DFT results

r2SCAN+rVV10 gives a surface O atom (bonded to H and 2 Zr; level with the surface's top heavy atom; one of 4 alike) of OH-terminated m-ZrO2(001) (7.5 bridging OH nm⁻²) an oxygen–hydrogen bond length of 0.96 angstrom, a minimum bond distance r_min(O–Zr) of 2.16 angstrom and a largest bond length d(O–Zr) of 2.22 angstrom. DFT-r2SCAN predicts that Ir on W's site in amorphous W2C (mean over sites) (remark: not checked against measurements; a learned potential made the glass) has a ΔE_sub, reference: bulk Ir, bulk W of 0.25 eV. rev-vdW-DF2 gives C at the coincidence interface of Ir(111) with two sheets of graphene (1 solute per 0.83 nm², 13:16 surface-cell coincidence, twist 13.9°, graphene strain -0.5% and -0.5%) (remark: not checked against measurements; an idealized interface, with no sites tried inside the graphene) an E_seg at the most stable segregation site, relative to an interstitial site in bulk Ir (negative if bound) of -2.02 eV. DFT-r2SCAN gives an O atom (bonded to 1 In, 2 Ga and 1 Zn; 3.88 Å from the defect) at interstitial H (charge -1; as H on metal; nearest metals In at 1.8 Å, In at 1.9 Å, Ga at 2.7 Å, Ga at 3.2 Å and In at 3.4 Å) in In-Ga-Zn oxide (amorphous, 2:2:1 metal atomic ratio) (remark: such values missed their lab check; a learned potential made the glass; usually not the lowest form at this charge) a ¹⁷O quadrupolar coupling constant C_Q of -3.28 MHz and a quadrupolar asymmetry parameter η_Q of 0.80. a mean-field microkinetic model on RPBE//rev-vdW-DF2 (worse than guessing on published processes) predicts that thermal ALD of Ir on Ir(111) from Ir(C2H4)2Cp, then CH3CH2I, then H2 (doses: 10 Pa for 2 s then 100 Pa for 10 s then 100 Pa for 10 s, with 5 s purges) (remark: this model missed its lab check; the model has no sink for the precursor's carbon, so any that stays limits growth; no growth of Ir, with solid C favoured; that may be false, as this functional puts deposition too far uphill) has a net Ir loading per cycle at T = 200 °C of 0.00 atoms/nm² and a net Ir loading per cycle at T = 400 °C of 0.00 atoms/nm². rev-vdW-DF2 gives the TS for C penetration into the Al/Sc-terminated Al3Sc(111) surface (C areal density 1.1 × 10¹⁴ cm⁻², lowest-energy subsurface site no deeper than 2.15 Å ↔ lowest-energy site at 2.15–4.3 Å depth) a height of C relative to the top atomic plane of the clean surface of -3.69 angstrom, a d_min(C–Al) of 1.92 angstrom, a d_min(C–Sc) of 2.18 angstrom and a Bader charge of the carbon atom of -2.48 e. r2SCAN+rVV10 gives the etch step (*N)2(*NH)SiH + HF(g) → (*N)2SiHF···*NH2 (HF adding across the Si-N back bond (to *NH)) on β-Si3N4(0001) surface with 6.0 NH2 groups and 6.0 NH groups per nm² (cell area 1.50 nm²) (remark: charges from the smooth valence density) a total Bader charge Q of the gas-derived atoms in the TS structure of -0.29 e and a net Bader charge on the atoms originating from the gas, with the products adsorbed of -0.37 e. RPBE//rev-vdW-DF2 gives C2H2* dissociation to CHC* + H* on the IrAl(110) surface exposing both Al and Ir (remark: not checked against measurements) a ΔE_r (each adsorbed species calculated separately) of 0.57 eV. r2SCAN+rVV10 predicts that polar orthorhombic (Pca21) Hf0.5Zr0.5O2 with Ca on 3.12% of the cation sites and compensating vacancies on 1.56% of the O sites ((111) film, +3% biaxial strain, one Zr16Hf15CaO63 SQS) has an average QTAIM atomic charge of Ca of 1.59 e, an average QTAIM atomic charge of Hf of 2.73 e, an average QTAIM atomic charge of Zr of 2.69 e and an average QTAIM atomic charge of O of -1.36 e. rev-vdW-DF2 gives IrCp adsorbed on Si-terminated IrSi(011) (axes b < a < c) (remark: this method missed its lab check) an E_f [reference phases: Ir(s), CH4(g), H2(g)] of 4.77 eV. binary-encounter-Bethe (BEB) theory on Hartree-Fock orbitals with an ωB97M-V threshold predicts that gaseous Ta(NtBu)F2 (name: (tert-butylimido)difluorotantalum) (remark: not checked against measurements; Hartree-Fock's electronic state may differ from DFT's) has a Maxwell-averaged electron ionisation rate coefficient ⟨σv⟩ at T_e = 2 eV of 3.9e-16 m³/s, a Maxwell-averaged electron ionisation rate coefficient ⟨σv⟩ at T_e = 3 eV of 3e-15 m³/s, a Maxwell-averaged electron ionisation rate coefficient ⟨σv⟩ at T_e = 5 eV of 2e-14 m³/s and a Maxwell-averaged electron ionisation rate coefficient ⟨σv⟩ at T_e = 10 eV of 1.1e-13 m³/s. PBE0-D3(BJ)//ωB97X-D3(BJ) gives cleavage of the CF2CI–F bond in gas-phase C2F3I (parent molecule: trifluoroiodoethylene) (remark: not checked against measurements) an energy required to break the bond at T = 0 K of 4.81 eV. HSE06 (relaxed in HSE06) + transition-state theory with r2SCAN prefactors predicts that a-Ga2O3 containing one V_O (S8 (180-atom structural model)) (remark: a learned potential made the glass; not checked against measurements) has an Arrhenius E_a of defect diffusivity D, charge +2, 100–400 °C of 1.32 eV and a log₁₀(D₀ / cm² s⁻¹) for charge state +2, 100–400 °C of -2.2. PBEsol ΔSCF on r2SCAN+rVV10 geometries predicts that a surface Ru atom (bonded to 9 Ru, and to Sn of the adsorbate; level with the adsorbate-free surface's top heavy atom; one of 2 alike) beside intact adsorbed Sn(NMe2)4 on uncovered (0001) face of ruthenium (at a coverage of 0.99/nm²) (remark: its lab check passed, but had no case like this; partly dissociated, with a bond stretched by over 18%; at best metastable, as a reacted form is lower) has a Ru 3d5/2 binding energy (referenced to the Fermi level, calibrated to one measured line) of 279.58 eV and a binding energy offset of the ruthenium 3d5/2 photoemission peak from the substrate's own peak of -0.42 eV. PBE0-D3(BJ)/SMD//B3LYP-D4 with no outer waters predicts that the aqueous conversion of [TiOCl2(OH)(H2O)2]⁻ (distorted octahedral, singlet) to [TiOCl2(OH)(H2O)]⁻ (square pyramidal, singlet) (H₂O(l) used to balance the equation) (remark: not checked against measurements) has a standard Gibbs free energy change at 25 °C of -7.7 kJ/mol. r2SCAN-D4//ωB97X-D3(BJ) gives gaseous WCl4Br (name: bromotetrachlorotungsten) (remark: not checked against measurements) a vertical ionisation energy (VIE) of 8.31 eV, an IP_ad of 8.25 eV, a vertical electron affinity (VEA) of 2.87 eV, an adiabatic electron affinity E_ea of 3.17 eV and a vertical detachment energy of the anion of 3.31 eV. ωB97M-V//ωB97X-D3(BJ) gives gaseous ZrEt3 (name: triethylzirconium) (remark: not checked against measurements) an adiabatic electron affinity E_ea of 0.47 eV. r2SCAN+rVV10//rev-vdW-DF2 gives splitting of SiH(CH3)3* into co-products SiH(CH3)2* and CH3* on the (111) face of nickel (remark: not checked against measurements) a ΔE_r (each adsorbed species calculated separately) of -1.22 eV. PBEsol on rescaled r2SCAN geometries gives an unsupported (111) film with a thickness of 0.78 nm, made of cubic RuAl in Pm-3m (9 atomic planes, Al termination on each side, ordered F adsorption on the top surface at 6.5 atoms nm⁻², [10-1] transport at 300 K) (remark: not checked against measurements) a Sharvin conductance per unit width of 5.59 G₀/nm, a ballistic conductance normalised to cross-sectional area of 0.560 ×10¹⁵ S/m², a conductance per unit cross section relative to bulk in the ballistic limit of 0.409, a bulk-normalized conductivity (CRTA, same τ as bulk) of 0.215 and a ballistic conductance normalised by that of the bare film for the same transport direction of 1.08. PBEsol (partly with r2SCAN force constants) + T-matrix and Boltzmann transport gives a Cr interstitial in zinc-blende BP (charge q = 0, n_def = 1×10²⁰ cm⁻³) (remark: the same calculation in r2SCAN missed its lab check; from a small supercell, whose images affect the defect strongly) a lattice thermal conductivity κ_L at 200 K of 296 W/m-K, a lattice thermal conductivity κ_L at 400 K of 138 W/m-K and a lattice thermal conductivity κ_L at 600 K of 99.1 W/m-K. r2SCAN ΔSCF predicts that an In atom (with a share of the trapped electrons; neighbours O at 2.11, 2.13 and 2.31 Å; nearest metal In at 2.95 Å; 3.27 Å from the defect) at interstitial H (charge -1; as a hydroxyl; nearest metals In at 2.4 Å, In at 2.6 Å, Zn at 2.6 Å, In at 2.6 Å and In at 3.3 Å) in In-Ga-Zn oxide (amorphous, 2:1:1 metal atomic ratio) (remark: not checked against measurements; a learned potential made the glass; it may ionize in a larger cell; metals trap two of the electrons, and in HSE06 such forms are almost never as stable as charge +1; without the cell's charged background, about 0.2 eV higher per unit of positive charge) has a ΔBE(In 3d) relative to the In mean in the defect-free film of -0.35 eV. HSE06 on r2SCAN geometries gives In_Zn at an (a+c)-type threading mixed dislocation in hexagonal ZnO in P6_3mc (b = 1/3⟨11-23⟩, line direction [0001], slip plane (1-100), lowest-energy core found, one defect every 10.4 Å along the line) (remark: the same calculation in r2SCAN missed its lab check in Si; may not be converged with the cell's size) a defect–dislocation interaction energy, attraction counted as positive, Fermi energy 0.14 eV above the valence band edge of 0.73 eV and a defect–dislocation interaction energy, attraction counted as positive, Fermi energy 2.45 eV above the valence band edge of 0.73 eV. HSE06 on r2SCAN geometries gives a Zn atom (bonded to 4 O; 2.36 Å from the defect) at an O vacancy holding one H (charge -1; as H on metal; the missing O was bonded to 2 In, 1 Ga and 1 Zn; nearest metals Ga at 2.1 Å, In at 2.1 Å, Zn at 2.4 Å, In at 2.5 Å and In at 3.6 Å) in amorphous In-Ga-Zn oxide (In:Ga:Zn = 3:2:1) (remark: such values missed their lab check; a learned potential made the glass; metals trap two of the electrons, and in HSE06 such forms are almost never as stable as charge +1; includes a lasting rearrangement of the glass) a ⁶⁷Zn NQCC (C_Q) of 18.5 MHz. HSE06-D3(BJ)//r2SCAN+rVV10 gives the reaction P (adatom) + Si (top layer) → P (top layer) + Si (adatom) (an adatom's exchange into the top layer) on clean Si0.5Ge0.5(001)-(2×1) surface, pseudomorphically strained to Si (−2.0% strain) (2.36 nm² supercell) (remark: not checked against measurements; one random arrangement of the alloy) an activation energy of 1.01 eV, a reverse activation energy of 0.74 eV and an overall reaction barrier, maximum energy rise from any state to a subsequent state of 1.15 eV.